Calculated properties

With r2SCAN meta-GGA, we obtain for a neutral Ga-on-P antisite defect (site 1 of 3) in Ga6InP3Sb4 [No. 8] (42-site supercell) a calculated energy gap between occupied and unoccupied states of 0.000 eV. With r2SCAN meta-GGA, we obtain for a 2D slab of W2S2SeTe [No. 8] (2L) (remark: doubtful) an IP of 6.0 eV. With SevenNet-l3i5 (machine-learned potential), we obtain for Ag2CaBaS2F2 [No. 99] an average volume per atom of 20 Å3/atom. Calculations on the (001) surface plane of gamma-manganese dioxide [No. 12] (10.5 Å thick) with HSE06 hybrid DFT (remark: not the ground state) yield a surface formation energy of 0.9 J/m^2. Calculations on Bi3SbS2Se4 [No. 6] with PET-OMat-S+D3(BJ) (machine-learned potential) yield an enthalpy of formation of -0.4 eV/atom. With DFT (PBEsol), we obtain for a neutral In-on-Rh antisite defect in InRh2Zr2 [No. 127] (30-site supercell) an average DOS within approximately ±0.4 eV of the Fermi level of 0.609 states/eV per atom. With r2SCAN+rVV10, we obtain for a neutral vacancy on the Nb sublattice (4-fold site) in Nb2TiZnO8 [No. 3] (24-site supercell) a net magnetic moment of the simulation cell (spin only) of 5 μ_B and a largest single-site spin moment (m_max) of 1.000 μ_B. Calculations on Ga4Cu2Au3Ag [No. 38] with DFT (PBEsol) (remark: doubtful: it relaxed to a cell whose proportions differ from the given one's by over 8%) yield an enthalpy of formation of -0.1 eV/atom. With DFT (PBEsol), we obtain for Zr substituting for Y (next to 2 As and 4 Se) in Y4AsSe3 [I4/mmm] (1 in 16) an average DOS within approximately ±0.4 eV of the Fermi level of 0.431 states/eV per atom. With r2SCAN meta-GGA, we obtain for the (101) surface plane of PbYb [No. 123] (11.0 Å thick) a workfunction of 3.7 eV. With r2SCAN meta-GGA, we obtain for Nb substituting for Sc in In3Zn3Sc2 [No. 47] (1/8 substitution) a ΔE_sub of 1.0 eV. With r2SCAN meta-GGA, we obtain for MnB2GeO6 [No. 148] a cell parameter a of 4.629 Å and a c lattice constant of 14.81 Å. With HISS, we obtain for NiPd2CoFe2Mn2 [No. 69] a largest single-site spin moment (m_max) of 4.188 μ_B. With r2SCAN+SOC, we obtain for the (10-10) surface plane of Zr2ScN3 [No. 164] (8.3 Å thick) (remark: doubtful: it includes the strain energy of another functional's geometry) a surface formation energy of 3.1 J/m^2. With r2SCAN-L, we obtain for the (10-10) surface of Cd3S2Te [P63mc] (7.4 Å film) an IP of 5.2 eV. Calculations on BiCdO3 [No. 146] with SevenNet-l3i5 (machine-learned potential) yield a second-order elastic constant C44 of 25.89 GPa, an isotropic Poisson ratio (VRH) of 0.354, an isotropic aggregate VP of 4.080 km s⁻¹, an isotropic aggregate VS of 1.938 km s⁻¹ and a ΘD (elastic) of 262.3 K.